Simulation summary

## α-cristobalite SiO2(101) with 4.9 single silanols per nm², N atom (in C9H17N2O3Zr; bonded to 2 C and Zr; one of 2 alike) of the adsorbed product of the step O-Zr(C5H5)(NMe2)2* + O3 → O-Zr(NMe2)2(C5H5O3)* (earlier: ZrCp(NMe2)3 binds at O-H and loses NMe2 as HNMe2), coverage 0.61 per nm²
r²SCAN ΔSCF on r²SCAN+rVV10 geometries results
remark: not checked against measurements; the product may have lower forms
core-level N 1s binding-energy shift (relative to N bonded to 2 C and Zr in gaseous ZrCp(NMe2)3, a mean over 3 such atoms): 0.47 eV
initial-state part of the N 1s shift (relative to N bonded to 2 C and Zr in gaseous ZrCp(NMe2)3, a mean over 3 such atoms): 1.05 eV
final-state (screening) part of the N 1s shift (relative to N bonded to 2 C and Zr in gaseous ZrCp(NMe2)3, a mean over 3 such atoms): -0.58 eV